DFT results

We ran DFT (PBEsol) on MgAgAs-type HoAuSn (+3% biaxial strain in the (001) plane) and found that its net magnetic moment is 1.23 μB per atom.
We ran DFT-LDA on LiBeP (P4/nmm) (+1% biaxial strain in the (001) plane) and found that its energy relative to the unstrained cell is 1.439 meV/atom and its mean in-plane stress, positive in tension is 1.826 GPa.
We ran DFT (PBE) on ordered Sn₀.₅Si₀.₅C (P4̄m2) (+0.8% uniaxial strain along [100]) and found that its volume is 13.2 Å³ per atom.
When InAlSb2 (R3m) (at 0.5 GPa) is calculated with DFT (PBE), the lattice constant a is 4.528 Å, the lattice constant c is 22.20 Å, the density is 4.871 g/cm³, the mean distance to the nearest neighbour is 2.729 Å, the shortest distance from Al to its first shell of neighbours is 2.682 Å and the longest distance from Al to its first shell of neighbours is 2.740 Å.